monoclinic Pb₂O₃ (P2₁/c, #14), ε = +3.6% along [100], all other strain components zero; HSEsol; theoretical Eg^dir 2.057 eV